First-principles data

formula & symmetry & case & theory & remark & result \\
\hline
orthorhombic Mg6SnAs & #38 & point defect Ag_Mg (next to 10 Mg and 2 Sn), 16.7% Ag doping & vdW-DF-cx & - & density of states within about 0.4 eV of the Fermi level 0.324 states/eV per atom \\
tetragonal Zr3Ag & #123 & point defect Sc_Zr (site 1 of 2), doped with 16.7% scandium and biaxially strained by -1% in the (001) plane & DFT-r2SCAN & - & density of states within about 0.4 eV of the Fermi level 1.269 states/eV per atom \\
MoSi2-type Hf2Cu & - & neutral point defect Cu_Hf, 27-atom simulation cell, -1% equibiaxial strain parallel to (001) & DFT-r2SCAN & - & density of states within about 0.4 eV of the Fermi level 0.654 states/eV per atom \\
orthorhombic ThFe2CSi & #63 & neutral point defect Va_Th, periodic cell with 30 atoms & DFT-r2SCAN & doubtful & density of states within about 0.4 eV of the Fermi level 0.567 states/eV per atom; spin polarisation near the Fermi level -5.88 %; net spin moment of the cell 1.505 μB; largest spin moment on one atom 2.009 μB \\
tetragonal YCuAsP & #129 & - & DFT-r2SCAN & - & density of states within about 0.4 eV of the Fermi level 0.183 states/eV per atom \\
monoclinic W2MoCrN4 & #8 & neutral point defect Va_N (next to 3 Cr and 3 W), periodic cell with 24 atoms & RPBE & doubtful & density of states within about 0.4 eV of the Fermi level 0.514 states/eV per atom \\
trigonal Ge11C & #156 & neutral point defect Va_Ge (site 6 of 11), periodic cell with 36 atoms & DFT-PBE & - & density of states within about 0.4 eV of the Fermi level 0.240 states/eV per atom \\
AgCuAs2S2 & Pmn21 & neutral Cu-on-S antisite (next to 3 Ag and 1 As), 24-atom cell & DFT-PBEsol & - & density of states within about 0.4 eV of the Fermi level 0.168 states/eV per atom \\